| Crystal | Symmetry | Case | Method | Remark | Result |
|---|---|---|---|---|---|
| RuIr | P4/mmm | (110) facet, 9.6 Å thick layer | MACE-MPA-0 (machine-learned potential) | - | specific surface energy 2.9 J m-2 |
| GeHfSn₂Si₂N₈ | Pm | - | PBEsol+SOC | doubtful: it includes the strain energy of another functional's geometry | ΔH_mix relative to GeSn₃Si₂N₈ (Pm) and GeHf₃Si₂N₈ (Pm) -7.956 meV per atom |
| ordered Ga₀.₅Al₀.₅ | C2/m | (100) facet, 4.7 Å thick layer | r²SCAN | - | calculated bandgap 0.0 eV |
| Zr₂Ta₃ | R-3m | (0001) facet, 4.9 Å thick layer | GGA-PBEsol | - | D(E) averaged from about 0.2 eV below to about 0.2 eV above E_F 1.898 states/eV per atom |